Computed values

Pt(MeCp)Me3 adsorbed on amorphous HfO2 with 6.7 F per nm², molecular adsorbate, areal density 0.84 nm⁻²; r2SCAN+rVV10 (remark: one small patch, and a learned potential made the glass; the surface is metastable, as it has a lower form); minimum C-Hf distance between adsorbate C and surface Hf 2.94 Å; largest adsorption-induced change in Pt-C bond length 0.045 Å; maximum adsorption-induced C–C bond length change 0.020 Å